| Compound | Case | Method | Remark | Result |
|---|---|---|---|---|
| vacancy-compensated Ga-doped Pca2₁ Hf₀.₅Zr₀.₅O₂, Ga on 12.5% of cation sites and vacancies on 3.12% of O sites | (111) film at +2% biaxial strain, one quasi-random Hf14Zr14Ga4O62 cell, uniform polarization reversal through the tetragonal structure | r2SCAN+rVV10 | not checked against measurements; the polar phase is strongly distorted; the tetragonal structure is distorted; the reversed state isn't stable | energy barrier to attain the tetragonal phase 9.4 meV per formula unit |
| theta-Al₂O₃ | (v_O + Mg_Al) complex, charge 0, spin 1/2, on the O site with 3 Al at a mean 1.83 Å and the Al site with 6 O at a mean 1.93 Å, about C1 symmetry, nucleus: Al with 3 O at 1.74 to 1.78 Å, with the most spin | r2SCAN on HSE06 geometries | this charge is never the stable one; the isotropic part lacks core polarization | ²⁷Al isotropic hyperfine coupling constant 545 MHz; axial part b of the aluminum-27 hyperfine interaction (A∥ = A_iso + 2b) 30.9 MHz |
| the transition state for diffusion of O into the stepped Ir(211) surface | the most weakly bound atom of an adsorbed layer of 5.5 O atoms/nm² (4 per cell), with the others left on the surface, between its most stable site on the surface and that up to 2.15 Å deep | rev-vdW-DF2 | the highest saddle may be that of a move along the surface; rough, as the saddle is mainly a motion of other atoms; the saddle leads to a state with a displaced host atom | frequency ν of the softer of the two O vibrations perpendicular to the diffusion path, host held fixed 412 1/cm; larger of the two oxygen normal-mode frequencies transverse to the reaction path with the host immobilized 537 1/cm |
| vacancy-compensated Sr-doped Pca2₁ HfO₂, Sr on 6.25% of cation sites and vacancies on 3.12% of O sites | clamped to the polar phase's (111) plane at 0% biaxial strain, in its own lowest orientation, one quasi-random Hf30Sr2O62 cell | HSE06 on r2SCAN+rVV10 geometries | not checked against measurements | calculated band gap (counting any defect levels) 5.19 eV |